1. amorphous 5:1:6 indium-gallium-zinc oxide, In atom (bonded to 6 O; 3.85 Å from the defect) at interstitial H (charge -1; as H on metal; nearest metals Zn at 1.6 Å, Zn at 1.9 Å, In at 2.0 Å, Zn at 2.2 Å and In at 3.4 Å): r2SCAN (remark: not checked against measurements; a learned potential made the glass; usually not the lowest form at this charge; without the cell's charged background, about 0.2 eV higher per unit of positive charge; with the core hole its sign may differ) In 1s binding energy shift in the initial-state approximation, relative to the In mean in the pristine film -0.49 eV, In 1s binding energy shift without final-state effects, relative to the same atom in the absence of the defect -0.05 eV